Calculated properties

sinoite (disilicon dinitride oxide), copper incorporated on the silicon sublattice, charge -2, spin 1/2, about C1 symmetry, nucleus: N with 2 Si at 1.65 Å and 1 Cu at 1.89 Å, 1.89 Å from the atom with the most spin by r²SCAN on HSE06 geometries → ¹⁴N NQCC -1.07 MHz, Voronoi spin population of the atom 0.093 electrons
the gas-phase dissociative ionization e⁻ + YH(OMe)2 → Y(OMe)2 + H⁺ + 2 e⁻ by CCSD(T)//ωB97X-D3(BJ) (remark: not checked against measurements) → 0 K thermochemical limit for the reaction 16.53 eV
zinc-blende Ge0.5Si0.5, palladium incorporated on the germanium sublattice by DD-RSH-CAM → zero-phonon transition energy for hole capture by the q = -1 defect 0.65 eV
O diffusion along the coincidence interface of Mo(110) with Ta-terminated WC-type TaN(0001), matched at 15:14 surface cells, rotated by 0.4°, TaN strained by 1.4% and -0.7% by GGA-PBEsol (remark: the same calculation in r2SCAN missed its lab check; an idealized interface) → ΔE_seg (reference: most stable solute site in bulk Mo, negative = segregation favored) -2.43 eV
single Na atom on unsupported graphene with a six-carbon pore, one hexagon in size, whose 6 pore-edge atoms are substituted by O by r²SCAN+rVV10 (remark: not checked against measurements; the atom falls into the opening, which then holds it; leaving the opening costs more) → through-sheet diffusion barrier from where the atom lands 0.00 eV
dissociative electron capture by Hf(NH2)4 in the gas phase giving Hf(NH2)3 + NH2⁻ by CCSD(T)//ωB97X-D3(BJ) (remark: not checked against measurements) → 0 K thermochemical limit for the reaction 3.82 eV
Al2Ca [Fd-3m], Ca_Al–Al_i defect pair, lowest-energy configuration found by RPBE + dilute-defect thermodynamics (remark: not checked against measurements) → effective formation energy at 300 °C in the stoichiometric crystal 3.84 eV, apparent defect formation energy at 300 °C, 0.2 at.% excess Al 4.63 eV, apparent defect formation energy at 300 °C, 0.2 at.% excess Ca 2.71 eV
an O vacancy with added 2 F near the interface of amorphous SiO2 on amorphous InGaZnO4, 2.2 Å into the amorphous InGaZnO4 from interface 2 by HISS (remark: one site in one model; the defect moves or rebonds away from this site; an unsure charge correction; a lower structure may be missing; not checked against measurements) → energy required to remove 2 F as free atoms, with EF at the VBM of amorphous InGaZnO4 2.68 eV, energy required to remove 2 F as free atoms, with EF at the mid-gap of amorphous InGaZnO4 6.23 eV